Calculated properties

Compound, Symmetry, Case, Functional, Remark, Voronoi atomic spin population ρ [electrons]
4H-SiC, P63mc, "point defect Ni(Si), 4H polytype, charge +1, spin 1/2, on the hexagonal site of Si, about Cs symmetry, nucleus: Si with 4 C at 1.87 to 1.90 Å, 3.13 Å from the atom with the most spin", r2SCAN on HSE06 geometries, -, 0.012
diamond cubic Si, Fd-3m, "As on Si's site next to interstitial N, charge +1, spin 1/2, about C1 symmetry, nucleus: Si with 1 N at 1.74 Å, 2 Si at 2.33 to 2.46 Å and 1 As at 2.40 Å, 2.98 Å from the atom with the most spin", PBEsol on HSE06 geometries, this charge is never the stable one, 0.018